Calculated properties

4H-SiC, Ga–Mg defect pair (Ga_Si–Mg_Si), 4H polytype, charge -1, spin 1, on the hexagonal site of Si and the quasi-cubic site of Si, about C1 symmetry, nucleus: C with 3 Si at 1.82 to 1.84 Å and 1 Mg at 2.10 Å, 3.33 Å from the atom with the most spin
functional: DD-PBE0 on HSE06 geometries
remark: the ground state is unsure
isotropic ¹³C hyperfine coupling a: 6.58 MHz
axial ¹³C hyperfine coupling b (A∥ = a + 2b): 4.11 MHz
net spin on the atom (in its Voronoi cell): 0.089 electrons

cubic diamond (C), Mg–O defect pair (Mg_C–O_C), charge 0, spin 1, about Cs symmetry, nucleus: C with 4 C at 1.53 to 1.55 Å, 6.61 Å from the atom with the most spin
functional: PBEsol on HSE06 geometries
remark: the ground state is unsure
isotropic ¹³C hyperfine coupling a: 10.0 MHz
axial ¹³C hyperfine coupling b (A∥ = a + 2b): 1.91 MHz
net spin on the atom (in its Voronoi cell): 0.029 electrons

α-Al₂O₃ (R3̄c, #167), C–Ge defect pair (C_O–Ge_Al), charge 0, spin 1/2, about C1 symmetry, nucleus: C with 1 Ge at 1.83 Å and 3 Al at 1.91 to 2.03 Å, part of the defect and with the most spin
functional: r²SCAN on HSE06 geometries
remark: in a test radical the isotropic part was over 25% off the all-electron value
isotropic ¹³C hyperfine coupling a: 99.7 MHz
axial ¹³C hyperfine coupling b (A∥ = a + 2b): 68.4 MHz